Simulation summary

conversion of [TeO(OH)₂(H₂O)] to [Te(C₆H₆O₇)(OH)₂(H₂O)] in water with uptake of C₆H₈O₇ and release of H₂O, ligand, in any protonation state: citrate; LC-ωPBE-D3(BJ)/SMD//B3LYP-D4 with no outer waters (remark: not checked against measurements, and ωB97M-V/SMD's mean absolute error on binding constants is 9.3 log units); common logarithm of the reaction equilibrium constant at 25 °C 5.7
the aqueous equilibrium [Hf(OH)6]²⁻ + C2H4O3 ⇌ [Hf(C2H2O3)(OH)4]²⁻ + 2 H2O, ligand, in any protonation state: glycolate; PBE0-D3(BJ)/SMD//B3LYP-D4 with no outer waters (remark: not checked against measurements, and ωB97M-V/SMD's mean absolute error on binding constants is 9.3 log units); common logarithm of the reaction equilibrium constant at 25 °C 15.1